Calculated properties

| compound | symmetry | case | functional | substitution energy E_sub [eV] |
|---|---|---|---|---|
| InPd6Zr | P4/mmm, tetragonal | Nb_Zr center, 1 of 4 replaced | MACE-MPA-0 (machine-learned potential) | 1.46 |